Task: estimate the r2SCAN+rVV10 result for Sn-substituted Hf₀.₅Zr₀.₅O₂ (monoclinic, P21/c) with a Sn cation fraction of 6.25% (epitaxially strained to the (111) plane of the polar phase at +2% biaxial strain, in its own lowest-energy orientation, single Hf₁₅Zr₁₅Sn₂O₆₄ SQS).
Answer: average Bader charge of Sn 2.60 e, average Bader charge of Hf 2.72 e, average Bader charge of Zr 2.68 e and average Bader charge of O -1.35 e